Calculated properties

compound, system, theory, remark, result
a-SiO₂ with a surface OH coverage of 4.1 per nm², "reaction [C4H11O2Si]* + Ru(tmm)(CO)3 → [C4H11O2Si]Ru(tmm)(CO)2* + CO (Ru(tmm)(CO)3 = tricarbonyl(trimethylenemethane)ruthenium) at a full inhibitor layer of butyltrihydroxysilane (bound by Si(nBu)(OH)3 + H* → SiC4H11O2* + H2O; 2.8 per nm²), surface cell area 1.45 nm², p = 10 Pa", transition-state theory on optB88-vdW//r2SCAN+rVV10, not checked against measurements; one patch of a glass that a learned potential made; the separated products may be too high; the slab has a lower form; with estimated vibrations, Arrhenius activation energy for product desorption into the gas phase at 250 °C 0.33 eV; log10[k_des(product) (s⁻¹)] at 250 °C 12.0
β-phase Si₃N₄(0001) covered by 6.0 OH and 6.0 NH per nm², "reaction O-H* + HfCp(OMe)3 → O-Hf(C5H5)(OMe)2* + MeOH (HfCp(OMe)3 = (cyclopentadienyl)trimethoxohafnium), surface cell area 1.50 nm², p = 10 Pa", transition-state theory on r2SCAN+rVV10, not checked against measurements; the slab has a lower form, Arrhenius activation energy for product desorption into the gas phase at 250 °C 0.61 eV; log10 of the pre-exponential of the product desorption step in s⁻¹ at 250 °C 17.4; log10[k_des(product) (s⁻¹)] at 250 °C 11.6